DFT results

monoclinic Cu2Pd8Fe (C2/m), (001) plane strained biaxially by +2%, remaining dimensions unchanged / PBEsol / electronic density of states near the Fermi level (within about 0.4 eV) 1.042 states/eV per atom / electron spin polarization in an energy window around EF -18.43 % / maximum local spin moment 3.396 Bohr magnetons / ⟨σ∥⟩ (tension positive) 7.776 GPa